Simulation summary

Task: estimate the a learned potential, on a structure that it relaxed and DFT didn't result for hexagonal ZrTe (zirconium monotelluride) [P-6m2] (partner: sapphire(0001), face: (1 0 0)).
Answer: MLIP work of adhesion to sapphire(0001) (MLIP-relaxed, not DFT-relaxed) 1.77 J m-2